DFT-r2SCAN run on ErOCl (No. 129) (remark: doubtful: the cell isn't fully relaxed) finished: formation energy from the elements = -3.17 eV per atom; vs measured: ErOCl (phase not stated): formation enthalpy = -991 kJ/mol (298 K)